Crystal & Space group & System & Method & Result \\
\hline
SnTi8 & I4/mmm & - & v2-sregTM & density of states within about 0.4 eV of the Fermi energy 1.275 states/eV per atom \\
CeSrN2 & R-3m & point defect V_{Sr}^0, periodic cell with 28 atoms & DFT-HSE06 & calculated largest gap near E_F 1.912 eV; calculated highest occupied to lowest unoccupied eigenvalue gap 0.000 eV; total magnetic moment per cell 2 Bohr magnetons; largest on-site spin moment 0.211 Bohr magnetons \\